{"compound": "L10 VIr", "space_group": "P4/mmm, no. 123", "system": "aluminum substitutional on iridium, 1 in 16", "method": "r2SCAN+rVV10", "DOS near EF (about ±0.4 eV) [states/eV per atom]": 0.880}
{"compound": "Zr5Ir3", "space_group": "P63/mcm, no. 193", "system": "rhodium substitutional on iridium, 1 in 12", "method": "r2SCAN+rVV10", "DOS near EF (about ±0.4 eV) [states/eV per atom]": 0.808}
{"compound": "Mg3AlB8", "space_group": "P6/mmm, no. 191", "system": "neutral magnesium antisite on the aluminum site, 48-atom cell", "method": "DFT-LDA", "DOS near EF (about ±0.4 eV) [states/eV per atom]": 0.204}
{"compound": "Ti4AgC3", "space_group": "P63/mmc, no. 194", "method": "AM05", "DOS near EF (about ±0.4 eV) [states/eV per atom]": 0.470}
{"compound": "SrY4Se5", "space_group": "R-3m, no. 166", "method": "r2SCAN+rVV10", "DOS near EF (about ±0.4 eV) [states/eV per atom]": 0.395}
{"compound": "MoCu3Se4", "space_group": "P-43m", "system": "neutral Se-on-Mo antisite, 32-atom cell", "method": "HSE", "DOS near EF (about ±0.4 eV) [states/eV per atom]": 0.521}
{"compound": "Ti2CoAl", "space_group": "I4/mmm, no. 139", "method": "r²SCAN", "DOS near EF (about ±0.4 eV) [states/eV per atom]": 0.831, "spin polarization P close to the Fermi level [%]": 17.18, "maximum local spin moment [Bohr magnetons]": 1.162}
{"compound": "YPdAs2", "space_group": "C2/m, no. 12", "system": "neutral yttrium antisite on the palladium site, 32-atom cell", "method": "HSE", "remark": "doubtful: the cells may differ in a second way, such as a distortion that only some of them made, so their differences needn't come from the stated change", "DOS near EF (about ±0.4 eV) [states/eV per atom]": 0.420}
{"compound": "SrRh2SiGe", "space_group": "I4mm, no. 107", "method": "GGA-PBEsol", "DOS near EF (about ±0.4 eV) [states/eV per atom]": 0.353}
{"compound": "fluorite-type PtAl2", "space_group": "Fm-3m, no. 225", "system": "gallium substitutional on platinum, 1 in 16", "method": "GAM", "DOS near EF (about ±0.4 eV) [states/eV per atom]": 0.363}
{"compound": "Sc2Rh5B2Ge", "space_group": "P4/mbm", "system": "Zr substituting for Sc, 1 in 8", "method": "GGA-PBEsol", "DOS near EF (about ±0.4 eV) [states/eV per atom]": 0.276}
{"compound": "Au5Ag4In2", "space_group": "Pbam, no. 55", "system": "neutral gold vacancy (next to 8 Ag and 4 Au), 44-atom cell", "method": "HSE", "DOS near EF (about ±0.4 eV) [states/eV per atom]": 0.244}
{"compound": "V3AlC2", "space_group": "P63/mmc, no. 194", "system": "boron substitutional on carbon, 1 in 16", "method": "SOGGA", "DOS near EF (about ±0.4 eV) [states/eV per atom]": 0.476}
{"compound": "Nb3Si5C8", "space_group": "P3m1, no. 156", "method": "GGA-PBEsol", "DOS near EF (about ±0.4 eV) [states/eV per atom]": 0.351}
{"compound": "Hf2S", "space_group": "P63/mmc, no. 194", "system": "gold substitutional on hafnium, 1 in 16", "method": "HISS", "DOS near EF (about ±0.4 eV) [states/eV per atom]": 0.190}
{"compound": "V2Ir9Cu", "space_group": "P4/mmm, no. 123", "system": "neutral iridium vacancy (site 3 of 4), 48-atom cell", "method": "GGA-PBEsol", "DOS near EF (about ±0.4 eV) [states/eV per atom]": 0.821}
{"compound": "RhCu2", "space_group": "P-3m1", "method": "DFT-LDA", "DOS near EF (about ±0.4 eV) [states/eV per atom]": 0.778}
{"compound": "LaAg2Al2", "space_group": "P4/nmm, no. 129", "system": "neutral silver vacancy (5-fold site), 40-atom cell", "method": "DFT-LDA", "DOS near EF (about ±0.4 eV) [states/eV per atom]": 0.618}
{"compound": "CaPdIn5", "space_group": "P4/mmm, no. 123", "system": "magnesium substitutional on indium (11-fold site), 1 in 20", "method": "HSE", "remark": "doubtful", "DOS near EF (about ±0.4 eV) [states/eV per atom]": 0.278}
{"compound": "CaPdAg", "space_group": "Imma, no. 74", "method": "AM05", "DOS near EF (about ±0.4 eV) [states/eV per atom]": 0.353}
{"compound": "TaNb6MoC4", "space_group": "P3m1, no. 156", "system": "neutral interstitial nitrogen, 48-atom cell", "method": "r²SCAN", "DOS near EF (about ±0.4 eV) [states/eV per atom]": 0.366}
{"compound": "Zr2PbO2", "space_group": "I4/mmm, no. 139", "system": "hafnium substitutional on zirconium, 10% Hf", "method": "MS0", "DOS near EF (about ±0.4 eV) [states/eV per atom]": 0.419}
{"compound": "La2PdAgSb4", "space_group": "P-4m2, no. 115", "method": "HSE", "DOS near EF (about ±0.4 eV) [states/eV per atom]": 0.409}
{"compound": "PtAu3", "space_group": "C2/m", "method": "rMS-RPBEl", "DOS near EF (about ±0.4 eV) [states/eV per atom]": 0.339}